First-principles data

When Al at the Ge position (AlGe) in Ga₃Ge₂O₁₄Sr₃Ta in P321, trigonal (1 out of 4) is calculated with AM05, the net spin moment of the cell is 1 μB and the largest spin moment on one atom is 0.404 μB.